gas-phase reaction HfCp2Cl2 + cyclo[OSiH2OSiH2OSiH2] → Hf(OSiH2OSiH2OSiH2(cyclo[CHCHCHCHCH]))CpCl2, second reactant: a molecular model of a siloxane ring of three Si; surface modeled: silica / ωB97X-D3(BJ) / d(Hf-C) for the reacting bond of reactant 1 2.48 Å / Hf-C Mayer BO (reacting bond, reactant 1) 1.80 / first reactant's Hirshfeld charge on hafnium 0.51 e / length of the reacting Si–O bond in the second reactant 1.64 Å / MBO of the reacting Si–O bond in reactant 2 1.11 / Hirshfeld charge q(Si) at the reaction centre of the second reactant 0.51 e
transition state of the gas-phase reaction Hf(CH3)2Cp2 + Si(OH)3(Si(OH)3) → Hf(Si(OH)3)(CH3)Cp2 + Si(OH)3(CH3), singlet path, step 1 of 2; second reactant: a molecular model of an oxygen vacancy, which is an Si-Si bond; surface modeled: silica / ωB97X-D3(BJ) (remark: another of the model's groups binds in the highest saddle, which may lie too low) / Hf–C separation for the bond that undergoes scission in the reaction 2.56 Å / Mayer bond order (MBO) of the Hf–C bond cleaved during the reaction 0.56 / length of the Si-Si bond cleaved in the reaction 2.32 Å / Mayer bond order of the silicon–silicon bond that breaks during the reaction 0.90 / separation of the hafnium and silicon atoms between which the reaction forms a bond 3.32 Å / Mayer bond index of the Hf-Si bond that the reaction creates 0.06
the gas-phase ligand exchange Hf(N(CH3)2)3Cp + Zn(C2H5)2 → Hf(N(CH3)2)2(C2H5)Cp + Zn(N(CH3)2)(C2H5) / ωB97X-D3(BJ) / new Hf–C bond length in the first product 2.26 Å / Mayer bond index for the Hf-C bond formed in the first product 1.00 / Hirshfeld atomic charge of hafnium in product 1 0.60 e / new Zn–N bond length in the second product 1.82 Å / Mayer bond index for the Zn-N bond formed in the second product 0.98 / Hirshfeld (stockholder) charge on the second product's Zn atom 0.50 e
the reactant complex of the gas-phase reaction Hf(CH3)2Cp2 + Si(OH)3(Si(OH)3) → Hf(Si(OH)3)(CH3)2Cp + Si(OH)3(cyclo[CHCHCHCHCH]), singlet; second reactant: a molecular model of an oxygen vacancy, which is an Si-Si bond; surface modeled: silica / ωB97X-D3(BJ) / Hf–C separation for the bond that undergoes scission in the reaction 2.49 Å / Mayer bond order (MBO) of the Hf–C bond cleaved during the reaction 1.76 / length of the Si-Si bond cleaved in the reaction 2.32 Å / Mayer bond order of the silicon–silicon bond that breaks during the reaction 0.89 / separation of the hafnium and silicon atoms between which the reaction forms a bond 4.94 Å / Mayer bond index of the Hf-Si bond that the reaction creates 0.00
intermediate of the gas-phase ligand exchange Hf(N(CH3)2)3Cp + AlH3 → HfH(N(CH3)2)3 + AlH2Cp, 2S+1 = 1, both reactant-side and product-side bonds present / ωB97X-D3(BJ) / Hf–C separation for the bond that undergoes scission in the reaction 2.56 Å / Mayer bond order (MBO) of the Hf–C bond cleaved during the reaction 0.79 / Al–H separation for the bond that undergoes scission in the reaction 1.62 Å / Mayer bond order (MBO) of the Al–H bond cleaved during the reaction 0.58 / separation of the hafnium and hydrogen atoms between which the reaction forms a bond 2.08 Å / Mayer bond index of the Hf-H bond that the reaction creates 0.35